Calculated properties

With optB88-vdW, we obtain for Y3CdAl3Ge2 [P-62m] a volume of 21.2 Å³/atom. With MACE-MPA-0+D3(BJ) (machine-learned potential), we obtain for Sn2ZrS5Se [P3m1] (remark: without LO-TO splitting) a highest zone-center phonon frequency of 346 cm-1. With r2SCAN meta-GGA, we obtain for GaCaH5 [P2_1] (+2% biaxial strain in the (001) plane) an energy relative to the unstrained cell of 2.018 meV/atom and a mean in-plane stress, positive in tension of 1.492 GPa. With r2SCAN meta-GGA, we obtain for ZnHg3S2Te2 [Pmm2] (+1.2% biaxial strain in the (001) plane) a longest distance from S to its first shell of neighbours of 2.606 Å and a strain normal to the (001) plane of -1.727 %.